Calculated properties

Calculations on an O atom (bonded to 2 In and 2 Ga at 1.85 to 2.21 Å) in a-InGaO (In:Ga = 1:2) (defect-free, quenched sample 5) with r2SCAN meta-GGA (remark: such values missed their lab check; a learned potential made the glass) yield a ¹⁷O quadrupole coupling C_Q (eQV_zz/h) of -2.03 MHz and an asymmetry parameter of the nuclear quadrupole interaction of 0.63.
With RPBE//rev-vdW-DF2, we obtain for the reaction 2 Ni(dmap)2(g) + 9/2 [AlH(CH3)2]2(g) → Ni2Al3(s) + 6 Al(CH3)3(g) + 4 CH3N(CH3)CH2C(CH3)O(g) + 13/2 H2(g) (dmap: 1-dimethylamino-2-propoxide) (remark: this method missed its lab check, putting depositions too far uphill) an electronic energy change of the reaction, ΔE of -0.24 eV, a reaction free energy ΔG(T = 200 °C, pi = 1 bar for each gas) of -8.98 eV, a reaction free energy ΔG(T = 300 °C, pi = 1 bar for each gas) of -10.59 eV and a reaction free energy ΔG(T = 400 °C, pi = 1 bar for each gas) of -12.20 eV.
With HSE06 hybrid DFT, we obtain for the Li_i-La_Hf complex in baddeleyite-type HfO2 (in its lowest form at each charge) (remark: the supercell may bias an open shell's anisotropy; not checked against measurements) a lowest eigenvalue of the elastic dipole tensor in charge state +1, with the Fermi level at the VBM (positive for lattice expansion) of 17.8 eV, a median eigenvalue of Pij for q = +1 and EF = Ev (positive = lattice expansion) of 29.0 eV and a P_max(q = +1, EF = E_VBM), largest eigenvalue of the elastic dipole tensor (positive = expansion) of 33.4 eV.
Calculations on H2O on Rh(211) in the presence of preadsorbed Cp (1.7 × 10¹⁴ cm⁻²) (1.78 nm² cell) with optB88-vdW//rev-vdW-DF2 (remark: the same calculation in rev-vdW-DF2 missed its lab check on clean surfaces; the search may have missed a lower arrangement of the layer) yield a chemisorption or physisorption energy (negative if bound) of -0.64 eV.
Calculations on the etch step (*N)2(*NH)Si(OH) + H2O(g) → (*N)(*NH)Si(OH)2 + *NH (H2O breaking the Si-N back bond (to *N), with a neighbouring group of the surface as the proton's relay) on amorphous Si3N4 substrate covered with NH2 at 4.3 per nm² and NH at 4.3 per nm² (at the Si that starts bonded to O at 1.64, N at 1.71, N at 1.79 and N at 1.86 Å, whose 1.86 Å bond breaks, 1.16 nm² cell) with HSE06-D3(BJ)//r2SCAN+rVV10 (remark: not checked against measurements; one patch of a glass that a learned potential made; one site of one small amorphous model; the surface is metastable, as it has a lower form) yield an E_ads = E(surface + reactant) − E(surface) − E(reactant) of -0.68 eV.
Calculations on tetragonal (P42/nmc) Hf0.5Zr0.5O2 with Y on 9.38% of the cation sites and V on 9.38% of the cation sites (stress-free, one quasi-random Hf13Zr13Y3V3O64 cell) with GGA-PBEsol (remark: the same calculation in r2SCAN+rVV10 missed its lab check; the polar phase is strongly distorted) yield an energy above the polar orthorhombic phase (Pca2_1) of -25.2 meV per formula unit.
Calculations on thermal ALD of Ni on Ni(111) from NiCl2, then SiH4 (doses: 10 Pa for 2 s then 100 Pa for 10 s, with 5 s purges) with a mean-field microkinetic model on rev-vdW-DF2 (worse than guessing on published processes) (remark: this model missed its lab check; growth may be false or begin too cold, as the functionals may put it too far downhill; some by-products' volatility is assumed; unlimited, CVD-like growth from an endless supply of gas) yield a net Ni loading per cycle at T = 400 °C of 32 atoms/nm².
With transition-state theory with Eckart tunneling on ωB97M-V//ωB97X-D3(BJ), we obtain for the gas-phase formation of RuH2F3 and SiH3F from RuHF4 and SiH4 via ligand exchange (remark: not checked against measurements; needs a change of spin, so may be far slower) a log₁₀ of the high-pressure limiting rate coefficient in cm³ molecule⁻¹ s⁻¹ for the quartet channel at 100 °C of -19.1, a log₁₀ of the high-pressure limiting rate coefficient in cm³ molecule⁻¹ s⁻¹ for the quartet channel at 200 °C of -17.8, a log₁₀ of the high-pressure limiting rate coefficient in cm³ molecule⁻¹ s⁻¹ for the quartet channel at 300 °C of -16.9 and a log₁₀ of the high-pressure limiting rate coefficient in cm³ molecule⁻¹ s⁻¹ for the quartet channel at 400 °C of -16.2.